Q: What does MACE-MPA-0 (machine-learned potential) give for HfZn$_2$Sb in I$\bar{4}$m2 (remark: without LO-TO splitting)?
A: The highest Γ-point phonon frequency is 166 1/cm.

Q: What does GGA-PBEsol give for InGeGaTe3 in P3m1 (remark: without LO-TO splitting)?
A: The highest Γ-point phonon frequency is 141 1/cm.